DFT results

ωB97M-V//ωB97X-D3(BJ) gives the gas-phase dissociative ionization e⁻ + SiF(OMe)3 → Si(OMe)3⁺ + F + 2 e⁻ (remark: not checked against measurements) a 0 K thermochemical threshold energy of 13.06 eV.

B2GP-PLYP-D3(BJ)//ωB97X-D3(BJ) gives the dipolar dissociation (DD) channel e⁻ + InCl2(NH2) → [NH2]⁻ + [InCl2]⁺ + e⁻ (gas phase) (remark: not checked against measurements) a 0 K thermochemical threshold energy of 10.36 eV.